formula  space group  functional  result
CrVO4  Cc  r2SCAN+U  calculated EP at the smallest direct gap 0.05 eV; calculated blueshift of the optical absorption onset from the electronic band gap 0.23 eV; double refraction for 589 nm light 0.537; optical constant n at 589 nm 2.93
MgNi3B2  P6/mmm  DFT-r2SCAN  total magnetic moment per atom 0.00 μ_B/atom